DFT results

GGA-PBEsol run on Hf-substituted α-PbO2-type TiO2 (1 Hf_Ti per 8 f.u.), stress-free (remark: the same calculation in r2SCAN+rVV10 missed its lab check; these methods wrongly put other TiO2 phases below rutile; the α-PbO2-type cell's phonons weren't tested) finished: energy relative to rutile = -34.8 meV per formula unit
RPBE run on InP (F-43m), under a constant hydrostatic pressure of 8 GPa, in tension along [100], other stresses relaxed, stress and strain counted from the hydrostatic state (remark: not checked against measurements; in r2SCAN an instability sets in before the peak) finished: ideal tensile strength σ_ideal at the first Cauchy stress maximum = 20.0 GPa, engineering tensile strain at peak stress = 30 %
transition-state theory on rev-vdW-DF2//r2SCAN+rVV10 run on clean Mo(110), reaction [C4H9S]* + Ru(tmm)(CO)3 → [C4H9S]Ru(tmm)(CO)2* + CO (Ru(tmm)(CO)3 = tricarbonyl(trimethylenemethane)ruthenium) at a full inhibitor layer of butanethiol (bound by BuSH → C4H9S* + ½ H2; 5.9 per nm²), less one molecule per cell,, 1.54 nm² cell, gas at 10 Pa (remark: not checked against measurements; from a constrained structure, not a true saddle; the top may be a constrained point on the way into the layer; with estimated vibrations) finished: log10 k_fwd (k_fwd in s⁻¹, adsorbed reactant) at 250 °C = -5.9
r2SCAN+rVV10 run on clean Ru(0001), reaction MoO2Br2 → MoOBr2* + O*, 1.01 nm² cell (remark: this method missed its lab check on barriers; a higher saddle may lie on the way; a lower path may exist; a structure isn't fully relaxed) finished: ETS − E(separated reactants) = -2.71 eV
PBEsol on HSE06 geometries run on zinc-blende GaAs (F-43m), F on As's site, charge +1, spin 1/2, about Cs symmetry, nucleus: Ga with 3 As at 2.45 to 2.48 Å, with the most spin (remark: this charge is never the stable one) finished: site spin magnetisation (Voronoi-cell integration) = 0.321 electrons
optB88-vdW//rev-vdW-DF2 run on *SiClF3 → *SiClF2 + *F on TaSi2(10-12) (Si-terminated) (remark: the same calculation in rev-vdW-DF2 missed its lab check; the saddle is mainly another motion than the bond's breaking) finished: activation energy from the adsorbed reactant = 0.61 eV, energy of the activated complex relative to the reactant in the gas phase = 0.25 eV
LAK + defect scattering theory run on cubic RuAl (Pm-3m, No. 221), indium-on-ruthenium substitution (remark: not checked against measurements) finished: specific residual resistivity (dilute limit) = 6.13 μΩ cm per at.%
ωB97M-V//ωB97X-D3(BJ) run on Br loss from CFClBrI⁺ to give CFClI⁺ in the gas phase (remark: not checked against measurements) finished: reaction energy for dissociation at 0 K = 0.55 eV
r2SCAN+rVV10 with PBEsol's Born charges and ε∞ run on rutile-structured TiO2 with Ti-site Ge substitution (1 in 8 f.u.), (101) film clamped to the lattice of SnO2, space group P1, the ideal rutile cell's axes, single domain at 0 K and fixed strain (remark: this method missed its lab check; the cell is polar, so this may be a frozen ferroelectric's response; undoped rutile TiO2 comes out much too soft) finished: ⟨εs⟩ = 68.2, static k value in the film thickness direction = 71.7, zero-frequency relative permittivity along a = 61.5, static εr along b = 64.0, zero-frequency relative permittivity for E ∥ c = 79.1
B2GP-PLYP-D3(BJ)//ωB97X-D3(BJ) run on the gas-phase dissociative ionization e⁻ + TiCl4(OMe2) → TiCl3(OMe2)⁺ + Cl + 2 e⁻ (remark: not checked against measurements) finished: thermodynamic threshold (T = 0 K) = 10.23 eV
HSE06 on r2SCAN geometries run on amorphous In-Zn-O with In:Zn = 1:1, O atom (bonded to 3 In and 1 Zn; 3.05 Å from the defect) at an O vacancy holding one H (charge +1; as H on metal; the missing O was bonded to 1 In and 3 Zn; nearest metals Zn at 1.9 Å, Zn at 2.0 Å, Zn at 2.1 Å, Zn at 2.7 Å and In at 3.0 Å) (remark: such values missed their lab check; a learned potential made the glass; includes a lasting rearrangement of the glass; the sign means little, as η is near 1) finished: ¹⁷O quadrupole coupling constant (C_Q) = -2.24 MHz
transition-state theory on HSE06-D3(BJ)//r2SCAN+rVV10 run on otherwise clean Si(001)-2×1 at ε∥ = −1.5%, reaction H* + H* → H2(g) (recombinative desorption) at neighbouring atoms of two dimers in one row (Si-H and Si-H), 2.29 nm² cell (remark: r2SCAN+rVV10 missed its lab check on barriers; a state with two lone dangling bonds may have a lower, spin-polarized form) finished: log10[k(400 °C)/s⁻¹] = -1.4, log10[k(600 °C)/s⁻¹] = 2.0, log10[k(800 °C)/s⁻¹] = 4.1, log10[k(1000 °C)/s⁻¹] = 5.6
HSE06 on r2SCAN+rVV10 geometries run on freestanding Hf0.5Zr0.5O2 membrane with (001) faces and 4 cation layers, derived from the monoclinic P21/c polymorph, Hf and Zr in alternate planes, with 2 H2O taken up on each face per 27 Å² cell (remark: not checked against measurements; sensitive to the arrangement of H; the k-mesh can miss a band edge) finished: electron affinity χ referenced to the bulk CBM on the side with the higher vacuum level = 1.72 eV, depth of the bulk conduction band minimum below vacuum on the lower-vacuum-level side = 1.54 eV
B3LYP-D4/C-PCM with no outer waters run on [P(OH)4]+ (solvent: water), tetrahedral, singlet finished: P–OH distance = 1.544 Å
transition-state theory on optB88-vdW//r2SCAN+rVV10 run on amorphous HfO2 with 6.7 OH per nm², reaction [C6H6N]* + MoCl5 → Cl* + [C6H6N]MoCl4 at a full inhibitor layer of aniline (bound by aniline + OH* → C6H6N* + H2O; 4.2 per nm²), less one molecule per cell,, 1.19 nm² cell, gas at 10 Pa (remark: not checked against measurements; one patch of a glass that a learned potential made; with estimated vibrations) finished: log10 k_fwd (k_fwd in s⁻¹, adsorbed reactant) at 400 °C = 7.7
transition-state theory on r2SCAN+rVV10 run on amorphous Al2O3 with 7.2×10¹⁴ OH/cm², reaction O-H* + SiPh(OMe)3 → O-SiPh(OMe)2* + MeOH (SiPh(OMe)3 = trimethoxy(phenyl)silane), 2.22 nm² cell, gas at 10 Pa (remark: this method missed its lab check on sticking probabilities; a higher saddle may lie on the way; a lower path may exist; an unconfirmed saddle; one patch of a glass that a learned potential made; the saddle may be that of another motion; the slab has a lower form; with estimated vibrations) finished: Arrhenius activation energy at 250 °C, relative to the adsorbed state = 0.35 eV, log10 of the attempt frequency for reaction from the adsorbed state in s⁻¹ at 250 °C = 13.1, log10 k_fwd (k_fwd in s⁻¹, adsorbed reactant) at 250 °C = 9.7, log10 of the reverse rate constant in s⁻¹ at 250 °C = 9.3, log10 of the probability of reaction per gas-surface collision at 250 °C = 0.0